r2SCAN-L run on calcium oxide (CaO) in P6_3/mmc finished: theoretical smallest direct gap = 3.292 eV; vs expt.: CaO (NaCl structure, Fm-3m): smallest direct gap 6.88 eV (2 K, at X)
HISS run on K2Li2ThS4 in C2/m, (010) slab, 6.2 Å thick film finished: theoretical smallest direct gap = 2.575 eV
GGA-PBEsol run on strontium trisulfide (SrS3) in Aea2 finished: theoretical smallest direct gap = 0.851 eV
DFT-LDA run on TiGeTe4 in Cmc2_1, two-dimensional (2D) nanosheet, 2 layers thick finished: theoretical smallest direct gap = 0.380 eV
HSE run on Cd2Zn2Se3Te in R3m, (11-20) slab, 10.5 Å thick film finished: theoretical smallest direct gap = 2.097 eV
r²SCAN run on CuPt-ordered InGaSb2 in R3m, (11-20) slab, 4.5 Å thick film finished: theoretical smallest direct gap = 1.558 eV; vs expt.: bulk Ga0.5In0.5Sb (alloy, F-43m): band gap 0.34 eV
WC run on LuHOSe in P21/m, (010) surface, 7.8 Å film finished: theoretical smallest direct gap = 2.833 eV
HISS run on LaPbSbO6 in P312, (11-20) slab, 10.9 Å thick film finished: theoretical smallest direct gap = 3.968 eV
HSE run on NaAuSe2 in P2_1/c, (010) slab, 8.4 Å thick film finished: theoretical smallest direct gap = 0.845 eV
GGA-PBEsol run on BaBiS2F in P4/nmm finished: theoretical smallest direct gap = 0.761 eV
GGA-PBEsol run on AgCd2GaO4 in I-42m, (100) slab, 10.2 Å thick film finished: theoretical smallest direct gap = 0.437 eV
HISS run on Rb2TeO2F4 in C2/m, (110) slab, 10.4 Å thick film finished: theoretical smallest direct gap = 6.292 eV
DFT-LDA run on 15R-zinc sulfide, (11-20) slab, 3.8 Å thick film finished: theoretical smallest direct gap = 3.026 eV; vs expt.: bulk ZnS (sphalerite, F-43m): band gap 3.7 eV (0 K)
HISS+SOC run on InGaWO6 in P-42_1m, (100) slab, 9.4 Å thick film finished: theoretical smallest direct gap = 3.884 eV
HSE run on CsRb4I5 in R-3m, (11-20) slab, 10.4 Å thick film finished: theoretical smallest direct gap = 4.368 eV
r2SCAN+rVV10 run on SrPb2F6 in Immm, (110) slab, 10.1 Å thick film finished: theoretical smallest direct gap = 4.974 eV